{"formula": "GaK₂O₄Sc", "sg": "No. 10", "xc": "vdW-DF3-opt1", "mean atomic volume [Å³ per atom]": 13}
{"formula": "CaZrN2", "sg": "R-3m", "case": "+1% biaxial strain in the (0001) plane, other dimensions held", "xc": "AM05", "E_strain [meV/atom]": 3.488, "average in-plane normal stress (+ tensile, − compressive) [GPa]": 4.420}
{"formula": "LiN₃", "sg": "No. 12", "xc": "DFT-HSE06", "calculated E_g (direct) [eV]": 5.192}
{"formula": "C₆MoNbW₄", "sg": "No. 187", "xc": "DFT-PBEsol", "K_0 [GPa]": 379}
{"formula": "As₂Ga₅N₂Sb", "sg": "No. 160", "case": "under biaxial strain of +2% in the (0001) plane", "xc": "SevenNet-0 (machine-learned potential)", "remark": "without LO-TO splitting", "ω_max(Γ) [cm⁻¹]": 530}
{"formula": "BaLaP₂Pd₂", "sg": "No. 164", "case": "at p = 1.5 GPa", "xc": "optB86b-vdW", "calculated energy gap [eV]": 0.0}
{"formula": "ordered FrAu₃Se₁.₅S₀.₅", "sg": "No. 8", "xc": "DFT-r2SCAN", "hole effective mass (harmonic mean over directions) [m0]": 0.668, "VRH shear modulus G [GPa]": 4.96, "E_Hill [GPa]": 13.07, "maximum zone-centre phonon frequency ω_max of the modelled cell [cm⁻¹]": 323.7, "mixing enthalpy with respect to P3̄m1 FrAu₃Se₂ and P3̄m1 FrAu₃S₂ [meV/atom]": 1.176, "Poisson's ratio (Hill)": 0.319}
{"formula": "Ga₂HgS₂Se₂", "sg": "No. 5", "xc": "PET-OMat-S (machine-learned potential)", "VRH shear modulus G [GPa]": 19.99, "E_Hill [GPa]": 50.11, "Poisson's ratio (Hill)": 0.253, "polycrystalline P-wave velocity [km s⁻¹]": 3.398, "transverse wave speed c_T in a polycrystalline solid [km s⁻¹]": 1.953, "Debye temperature from elastic constants [K]": 219.6}
{"formula": "NiW₂", "sg": "No. 65", "xc": "DFT-PBEsol", "lowest ω_opt(Γ) (< 0 if imaginary) [cm⁻¹]": 117.3}
{"formula": "SrCaNBr", "sg": "R-3m", "xc": "PET-OMAD-S+D3(BJ) (machine-learned potential)", "K_0 [GPa]": 59}
{"formula": "RbTeTl", "sg": "No. 160", "xc": "revTPSS", "electron effective mass [m0]": 0.41}
{"formula": "HfMoS₈Sn₂", "sg": "No. 12", "xc": "DFT-HSE06", "density of states within about 0.4 eV of the Fermi energy [states/eV per atom]": 0.221}